Formula & Symmetry & System & Functional & Remark & Result \\
\hline
wurtzite aluminum nitride & P6$_{3}$mc & Si at the Al position neighboring Ca at the Al position (Si$_{\mathrm{Al}}$–Ca$_{\mathrm{Al}}$), charge 0, atom: Ca with 5 N at 2.18 to 2.95 Å, part of the defect & r2SCAN & - & ground-state partial charge on calcium from Bader analysis 1.40 e \\
a-InZnO (In:Zn = 2:1) & - & O atom (bonded to 4 In at 2.14 to 2.33 Å), melt-quench model no. 7, without defects & r2SCAN & such values missed their lab check; a learned potential made the glass & oxygen-17 quadrupolar coupling C_Q -1.55 MHz; electric field gradient asymmetry parameter 0.86 \\
Si (silicon) & P6$_{3}$/mmc & hexagonal-diamond structure, in tension along [0001], other stresses relaxed & r2SCAN & - & transverse strain perpendicular to the loading direction and to [2$\bar{1}$$\bar{1}$0] at 1% tensile strain -0.1 %; transverse strain perpendicular to the loading direction and to [2$\bar{1}$$\bar{1}$0] at 2.5% tensile strain -0.3 %; transverse strain perpendicular to the loading direction and to [2$\bar{1}$$\bar{1}$0] at 5% tensile strain -0.6 %; transverse strain perpendicular to the loading direction and to [2$\bar{1}$$\bar{1}$0] at 7.5% tensile strain -0.8 %; transverse strain perpendicular to the loading direction and to [2$\bar{1}$$\bar{1}$0] at 10% tensile strain -1.0 %; transverse strain perpendicular to the loading direction and to [2$\bar{1}$$\bar{1}$0] at 12.5% tensile strain -1.1 % \\
the gas-phase silylation RuCl4 + SiH2Cl2 → Ru(SiHCl2)Cl3 + HCl & - & - & CCSD(T)//ωB97X-D3(BJ) & not checked against measurements; a ground state's spin is unsure; part of the path wasn't followed, so the barrier may be higher; its basis overbinds saddles with such heavy atoms, so the barrier is probably too low & enthalpy of the singlet transition state relative to the separated reactants at 298 K 59.8 kJ mol⁻¹ \\
sixth transition state in the aqueous cleavage of the Si-N bond of Si(NH2)2(OH)-N(SiH3)2 (a cluster model of silicon nitride) by HF with H3PO4 & - & 3 further explicit waters, etchant at 1 mol/L, its parts already together, associative path; at this point: 2 H transfers & ωB97M-V/SMD//B3LYP-D4 & - & Si-N Wiberg bond order (bond to the leaving group) 0.57; IAO partial charge of the central Si 1.78 e; q$_{IAO}$(leaving N) -1.28 e \\
the product complex of the gas-phase silylation Ni(EtCp)2 + SiH4 → Ni(EtCp)(SiH3) + EtCpH & - & triplet; EtCpH: 1-ethylcyclopentadiene & PW6B95-D3(BJ)//ωB97X-D3(BJ) & not checked against measurements & enthalpy minus the summed enthalpies of the isolated reactants, all at 298 K 97.5 kJ mol⁻¹ \\
a-InZnO (In:Zn = 1:1) & - & Zn atom (bonded to 4 O; 3.11 Å from the defect) at an O vacancy holding one H (charge -1; as H on metal; the missing O was bonded to 1 In and 2 Zn; nearest metals Zn at 1.7 Å, In at 1.9 Å, Zn at 2.0 Å, Zn at 3.1 Å and Zn at 3.4 Å) & LAK on r2SCAN geometries & such values missed their lab check; a learned potential made the glass; it may ionize in a larger cell; metals trap two of the electrons, and in HSE06 such forms are almost never as stable as charge +1 & C_Q(⁶⁷Zn) 20.4 MHz \\
amorphous In-Ga-Zn oxide (In:Ga:Zn = 2:3:1) & - & O atom (bonded to 1 In, 1 Ga and 1 Zn; 1.85 Å from the defect) at interstitial H (charge -1; as a hydroxyl; nearest metals Ga at 2.4 Å, Ga at 2.8 Å, Zn at 2.8 Å, In at 2.9 Å and In at 3.1 Å) & LAK on r2SCAN geometries & such values missed their lab check; a learned potential made the glass; it may ionize in a larger cell; metals trap two of the electrons, and in HSE06 such forms are almost never as stable as charge +1; includes a lasting rearrangement of the glass & oxygen-17 quadrupolar coupling C_Q 2.76 MHz \\
0.25 ML O(fcc)/Ir(111)-(2×2) & - & N atom (bonded to 2 C and Ta; N-C 1.40 to 1.46 Å, N-Ta 2.07 Å; one of 3 alike) of intact adsorbed Ta(NMe2)5, at a coverage of 0.98/nm² & RPBE ΔSCF on r2SCAN+rVV10 geometries & not checked against measurements; at best metastable, as a reacted form is lower & core-level N 1s binding-energy shift (relative to N bonded to 2 C and Ta in gaseous Ta(NMe2)5, a mean over 3 such atoms, after adding the adsorbate-free surface's work function) 0.36 eV \\
B-doped InGaZnO$_{4}$ (R3m, 11.1% of Zn sites substituted, 1.4×10²¹ cm⁻³) & - & Ga and Zn on separate crystal planes, periodically arranged neutral dopants, cell fixed to the undoped r2SCAN one, site point group m, spin-orbit interaction omitted & r2SCAN & not checked against measurements; another form is close in energy, and other methods may prefer it & valence-band shift ΔE$_{v}$ relative to the undoped crystal, aligned at the host cores -0.096 eV; spectral weight P$_{Km}$(k) of the valence band edge state 68 %; boron character of the valence band edge 0.0 %; doping-induced conduction band edge shift (aligned at the host cores) -0.090 eV; Bloch spectral weight of the CB edge 97 %; CBM weight on B 0.7 % \\
A-lanthana & - & O monovacancy neighboring Y at the La position (V$_{\mathrm{O}}$–Y$_{\mathrm{La}}$), charge 0, on the O site with 6 La at 2.73 Å, atom: Y with 6 O at 2.22 to 2.80 Å, part of the defect & r2SCAN ΔSCF & such values missed their lab check, which had only other elements; less sure, as charge may have moved towards the hole & Y 3d core-level shift with respect to Y_La in the 0 charge state -0.58 eV; final-state relaxation contribution to the Y 3d BE shift (reference: Y on the La sublattice at charge 0) -0.45 eV \\
H-precovered InN(0001) & - & reaction GaCl(g) + H* → GaHCl* (insertion in a surface bond) at a surface In atom, H coverage of 3/4 monolayer, surface supercell of 1.30 nm² & r2SCAN+rVV10 & - & zero-point energy correction to the activation energy from the adsorbed state 0.01 eV; ΔE$_{ZPE}$ of the TS with respect to the separated reactants 0.04 eV; ZPE contribution to the adsorption energy of the precursor state before reaction 0.03 eV; difference in zero-point energy between the product and the separated reactants (product minus reactants) 0.06 eV \\
amorphous phase of In-Ga-Zn-O with 1:2:1 cation stoichiometry & - & O atom (bonded to 2 In, 1 Ga and 1 Zn; 2.68 Å from the defect) at an O vacancy (charge 0; the missing O was bonded to 2 In and 1 Ga; nearest metals Zn at 1.5 Å, Ga at 1.8 Å, In at 2.2 Å, In at 2.4 Å and In at 3.7 Å) & HSE06 on r2SCAN geometries & such values missed their lab check; a learned potential made the glass; the sign means little, as η is near 1 & oxygen-17 quadrupolar coupling C_Q -4.20 MHz \\
(Li, Hf) co-doped layered hexagonal GaN with 8.33% Li and 16.7% Hf on the cation sites, layers held flat & - & unstressed, disorder represented by a single Ga$_{36}$Hf$_{8}$Li$_{4}$N$_{48}$ quasirandom cell & r2SCAN & not checked against measurements & relative energy (wurtzite phase = 0) 272.5 meV per formula unit \\
4H-silicon carbide & - & P at the Si position neighboring Be at the Si position (P$_{\mathrm{Si}}$–Be$_{\mathrm{Si}}$), 4H polytype, charge 0, spin 1/2, on the hexagonal site of Si and the quasi-cubic site of Si, about C1 symmetry, nucleus: P with 4 C at 1.78 to 1.84 Å, part of the defect, 4.51 Å from the atom with the most spin & DD-PBE0 on HSE06 geometries & - & local spin population from Voronoi analysis 0.003 electrons \\
the product complex of the gas-phase protolysis W((CH3)3CN)2(N(CH3)2)2 + HI → W((CH3)3CN)2(N(CH3)2)I + HN(CH3)2 & - & singlet & r2SCAN-D4//ωB97X-D3(BJ) & not checked against measurements & enthalpy minus the summed enthalpies of the isolated reactants, all at 298 K -125.6 kJ mol⁻¹ \\
a-GaZnO (Ga:Zn = 5:1) & - & Ga atom (bonded to 4 O; 2.35 Å from the defect) at an O vacancy holding two H (charge +2; as one H on metal and a hydroxyl; the missing O was bonded to 3 Ga; nearest metals Ga at 1.8 Å, Ga at 1.8 Å, Ga at 2.5 Å, Ga at 3.3 Å and Ga at 3.4 Å) & HSE06 on r2SCAN geometries & such values missed their lab check; a learned potential made the glass & ⁷¹Ga quadrupole coupling constant (C_Q) 20.1 MHz \\
AlGa$_{7}$As$_{8}$ & F$\bar{4}$3m & O at an interstitial site (O$_{\mathrm{i}}$), ordered structure, atoms exchanged with the bulk elements & rev-vdW-DF2 with HSE06 band edges & a lower state may be missing; not checked against measurements & formation energy with the Fermi level at midgap -1.57 eV; defect charge state q (E$_{F}$ at midgap) 0.00 e \\
Ge-Ge bond oxidation by HO$_{2}$⁻ in water (Ge cluster model GeH$_{2}$(GeH$_{3}$)-GeH$_{3}$) & - & 1 mol/L etchant, direct one-step oxidation, no extra explicit H2O & PBE0-D3(BJ)/SMD//B3LYP-D4 & this method missed its lab check; with so few waters the barrier may be far off; ωB97M-V's barriers for Ge and SiGe are far above those from measured etch rates & Gibbs free energy barrier at 25 °C (largest rise from the reactants or any preceding minimum) 73.4 kJ mol⁻¹; log10 k (Eyring, per bond, k in s⁻¹, 25 °C, 1 M etchant) -0.1 \\
α-cristobalite SiO$_{2}$(101) surface with 4.9 single silanol groups per nm² & - & band of the bend of OH bonded to Si (mixed with the Si-O stretch of OH bonded to Si; motion of the slab's own bonds; 2 modes per cell) at the reacting site before the step O-H* + SiMe2(NMe2)2 → O-SiMe2(NMe2)* + HNMe2, 1.6 nm² supercell & PBEsol & such values missed their lab check in r2SCAN+rVV10 & harmonic band position averaged over modes with intensities as weights 991 cm-1 \\
the reaction AlH2(Me-amd)* → AlH(Me-amd)* + H* on Al-terminated NiAl(100) & - & Me-amd: N,N'-dimethylacetamidinate & RPBE//rev-vdW-DF2 & - & forward activation barrier from the adsorbed reactant 0.55 eV; transition-state energy relative to the gas-phase reactant -1.46 eV \\
thermal ALD of TiSi2 by sequential TiI4 and then SiH3Cl exposures on Si/Ti-terminated C54-type TiSi2(131) (axes ordered a < b < c) & - & doses: 10 Pa for 2 s then 100 Pa for 10 s, with 5 s purges & a mean-field microkinetic model on rev-vdW-DF2 (worse than guessing on published processes) & this model missed its lab check; some by-products' volatility is assumed; saturation is unsure, as dense layers rebuild the surface; no growth of TiSi2; that may be false, as this functional puts deposition too far uphill & net Si gain per ALD cycle at a substrate temperature of 100 °C 0.00 atoms/nm²; net Ti gain per ALD cycle at a substrate temperature of 100 °C 0.00 atoms/nm²; net Si gain per ALD cycle at a substrate temperature of 200 °C 0.018 atoms/nm²; net Ti gain per ALD cycle at a substrate temperature of 200 °C 0.0090 atoms/nm²; net Si gain per ALD cycle at a substrate temperature of 300 °C 0.052 atoms/nm²; net Ti gain per ALD cycle at a substrate temperature of 300 °C 0.026 atoms/nm² \\
a single Co adatom on two layers of pseudomorphic Ni on Cu(111) & - & - & transition-state theory on RPBE with PBEsol's prefactor & not checked against measurements; the added element's arrangement is assumed; only a scale, as the barrier is under 3 kT & jump rate per path along the easiest diffusion direction at 250 °C 2.7e+11 s⁻¹; jump rate per path along the easiest diffusion direction at 400 °C 4.7e+11 s⁻¹ \\
amorphous Ru$_{50}$Ti$_{50}$ with one Ru atom replaced by Ga & - & averaged over sites & PBEsol on r2SCAN geometries & the same calculation in r2SCAN missed its lab check; a learned potential made the glass; sites were chosen for an easy hop of the host's atom & vacancy-hop activation energy relative to Ru self-diffusion (migration barrier difference minus binding energy) -0.17 eV \\
bixbyite indium(III) oxide & Ia$\bar{3}$ & O self-interstitial neighboring Ti at the In position (O$_{\mathrm{i}}$–Ti$_{\mathrm{In}}$), charge +2, spin 1/2, on the In site with 6 O at a mean 2.19 Å, about C1 symmetry, nucleus: Ti with 7 O at 1.91 to 2.13 Å, part of the defect, 2.13 Å from the atom with the most spin & DD-PBE0 on HSE06 geometries & - & local spin population from Voronoi analysis -0.017 electrons \\
gaseous Ir(OMe) & - & name: methoxoiridium & binary-encounter-Bethe (BEB) theory on G0W0 levels//ωB97X-D3(BJ) & not checked against measurements & total electron ionization cross section at 50 eV 12.2 Å²; total electron ionization cross section at 70 eV 12.7 Å²; total electron ionization cross section at 100 eV 12.3 Å²; total electron ionization cross section at 200 eV 9.89 Å²; total electron ionization cross section at 500 eV 5.88 Å²; total electron ionization cross section at 1000 eV 3.59 Å² \\
gaseous Al2(C8H15N2)2(Et)4 (C8H15N2 has SMILES CCC(C)N=C1CCC[N-]1) & - & from the crystal with space group P21/c, 2 formula units per primitive cell & rev-vdW-DF2 & - & harmonic wavenumber of the lowest-frequency vibrational mode 33 cm-1 \\
clean Mo(110) surface & - & C atom (bonded to 3 H and O; one of 3 alike) of intact adsorbed SiPh(OMe)3, at a coverage of 0.65/nm² & RPBE ΔSCF on r2SCAN+rVV10 geometries & its lab check passed, but had no case like this & C 1s BE (vs. E$_{F}$, one-point calibration to experiment) 286.62 eV \\
ligand-exchange pathway from Co(CH$_{2}$CHCH$_{2}$)(CO)$_{3}$ + SiCl$_{4}$ to CoCl(CO)$_{3}$ + SiCl$_{3}$CH$_{2}$CHCH$_{2}$ in the gas phase & - & - & transition-state theory with Eckart tunneling on r2SCAN-D4//ωB97X-D3(BJ) & not checked against measurements; needs a change of spin, so may be far slower; another path, which needs no crossing of spins, may set the rate & common logarithm of the limiting high-pressure second-order rate constant in cm³/(molecule·s) at 100 °C via the triplet pathway -40.7; common logarithm of the limiting high-pressure second-order rate constant in cm³/(molecule·s) at 200 °C via the triplet pathway -34.9; common logarithm of the limiting high-pressure second-order rate constant in cm³/(molecule·s) at 300 °C via the triplet pathway -31.2; common logarithm of the limiting high-pressure second-order rate constant in cm³/(molecule·s) at 400 °C via the triplet pathway -28.5 \\
MgO & Fm-3m & Sc on Mg's site, charge 0, spin 1/2, about D4h symmetry, nucleus: O with 6 Mg at 2.10 to 2.11 Å, 3.64 Å from the atom with the most spin, mean of 8 alike & r2SCAN on HSE06 geometries & a mean over unlike nuclei or directions; another electronic state than HSE06's; not a gapped ground state in this method; in a test radical the isotropic part was over 25% off the all-electron value & Fermi contact hyperfine coupling a$_{iso}$ of ¹⁷O -7.84 MHz; anisotropic part b of the ¹⁷O hyperfine interaction (A∥ = a$_{iso}$ + 2b) -0.19 MHz \\
Ru (ruthenium metal) & P6$_{3}$/mmc & cleavage through a sheet of Y on Ru sites in the (0001) plane, Y coverage 3.95 atoms nm⁻² or 1 per 4 primitive 1×1 cells, no net cell charge, cleavage through a 2.13 Å interlayer gap & r2SCAN & - & rigid decohesion energy at an opening of 2.2 Å 4.549 J/m2; unrelaxed W$_{sep}$ at large separation 5.045 J/m2 \\
a-GaZnO (Ga:Zn = 1:2) & - & O atom (bonded to 4 Zn; 3.11 Å from the defect) at an O vacancy holding one H (charge -1; as H on metal; the missing O was bonded to 1 Ga and 3 Zn; nearest metals Zn at 1.8 Å, Zn at 1.9 Å, Ga at 2.3 Å, Zn at 2.4 Å and Zn at 3.3 Å) & LAK on r2SCAN geometries & such values missed their lab check; a learned potential made the glass; metals trap two of the electrons, and in HSE06 such forms are almost never as stable as charge +1; includes a lasting rearrangement of the glass & oxygen-17 quadrupolar coupling C_Q 2.73 MHz \\